Within HSE06, La6N2Se3S [C2, No. 5] is found to have a calculated electronic band gap of 0.0 eV.